At the BEEF-vdW level, a Pd substitutional on Ag in Sr₄Ag (space group R-3m) (site fraction 1/7) (remark: doubtful: it includes the strain energy of another functional's geometry) shows a substitution energy E_sub of -1.1 eV.
At the DFT (PBEsol) level, a Mg substitutional on W in scheelite-type barium tungstate (12.5% Mg-doped) shows a net magnetic moment of the simulation cell (spin only) of 4 μ_B and a maximum site-projected spin moment of 0.780 μ_B.
At the r2SCAN meta-GGA level, a neutral Cd-on-Pb antisite in PbCd3S4 (space group Pm) (32-atom cell, from the pure elements) shows a defect formation enthalpy ΔHf of -0.8 eV.
At the HSE06+D3(BJ) level, a 2D form of ZrTaSn₂Se₈ (space group P2/m) (1 layer thick) shows a calculated VBM–CBM gap of 0.0 eV.
At the DFT (PBEsol) level, CsClF2 (space group Pnnm) shows a calculated direct band gap of 3.861 eV.
According to HSE12s, ScHfZrZn₃ (space group I4/mmm) has a density of states within about 0.4 eV of the Fermi energy of 0.523 states/eV per atom and a mixing energy relative to ScZr₂Zn₃ and ScHf₂Zn₃ in the P4/mmm structure of -0.506 meV atom⁻¹.
According to mBEEF, Ca₂CoC₂N₂ (space group Ibam) has a density of states within about 0.4 eV of the Fermi energy of 0.265 states/eV per atom.
According to r2SCAN meta-GGA, a Ti substitutional on Ge in stannite copper zinc germanium sulfide (site fraction 1/4) has a calculated largest eigenvalue gap in the neighborhood of the Fermi level of 0.800 eV and a calculated HOMO-LUMO energy gap ΔEHL of 0.800 eV. Measurements on undoped Cu2ZnGeS4 (stannite, I-42m) find a band gap of 2.25 eV (300 K, direct).